Simulation summary

formula & space group & system & functional & remark & result \\
\hline
monoclinic HfO2 & P21/c & Nb on Hf's site next to interstitial F, charge -1, spin 1/2, about C1 symmetry, nucleus: Nb with 7 O at 2.02 to 2.35 Å and 1 F at 2.50 Å, part of the defect and with the most spin & DD-PBE0 on HSE06 geometries & - & ∫(ρ↑ − ρ↓) dV over the atom's Voronoi cell 0.795 electrons \\
2H-aluminum nitride & - & Pd dopant on an Al site, charge +2, spin 1/2, about Cs symmetry, nucleus: Al with 4 N at 1.86 to 1.95 Å, 3.21 Å from the atom with the most spin, mean of 2 alike & HSE06 & - & ²⁷Al nuclear quadrupole coupling constant (NQCC) 7.11 MHz; asymmetry parameter η 0.32; ∫(ρ↑ − ρ↓) dV over the atom's Voronoi cell 0.004 electrons; Ns↑ − Ns↓ in the atom's PAW sphere 0.001 electrons; l = 1 component of the spin population in the atom's PAW sphere 0.002 electrons; d-orbital spin population in the atom's PAW sphere 0.001 electrons \\
clean Cu₂O(111) surface & - & surface Cu atom (bonded to H and O, and to C of the adsorbate; 0.6 Å below the adsorbate-free surface's top heavy atom) beside reacted AlEt3 (split into C4H10Al (on Cu and O) and C2H5O (with O from the slab, with no bond to the surface)), areal coverage of 0.81 per square nanometer & r2SCAN on r2SCAN+rVV10 geometries & another termination may be more stable; the surface is metastable, as it has a lower form; other products may be lower & net Bader charge of the copper atom in the ground state 0.53 e; Bader charge on core-ionised Cu, counting the hole's positive charge 1.06 e \\
substitutional Ru on W sites at the WSi₂(110)/TaN(0001) interface (tetragonal WSi₂, Ta-terminated WC-type TaN) & - & one impurity atom per 0.71 nm², near-coincidence match of 4:9 surface cells, in-plane rotation 0.2°, misfit accommodated by straining TaN 3.1% and 2.3% & RPBE & the same calculation in r2SCAN missed its lab check; an idealized interface, with no sites tried inside the TaN; the conductor would break within itself first & solute-induced change in the work of separation per solute atom in the Rice-Wang model, solute on the WSi₂ side after fracture (negative = embrittling) -0.50 eV \\